Simulation summary

We ran PBEsol on AgFe3 (No. 221) (remark: doubtful) and found that its alloy formation energy referenced to the Fm-3m phases of silver and iron is 304.3 meV per atom.